| compound | symmetry | method | calculated min. direct gap [eV] | crystallographic density D_x [g/cm3] | energy relative to competing phases [meV per atom] |
|---|---|---|---|---|---|
| Rb2As2Te | #4 | HSE | 1.86 | 3.95 | 78 |